erbium-doped HfO2 in the polar Pca2_1 phase, Er on 6.25% of cation sites with compensating V_O on 1.56% of O sites (stress-free, one quasi-random Hf30Er2O63 cell, uniform polarization reversal with the polar and spacer layers swapping roles) was studied in HSE06 on r²SCAN+rVV10 geometries (remark: another path to the same state is lower; 4f levels left out), where its calculated energy band gap (at the transition state) equals 5.13 eV.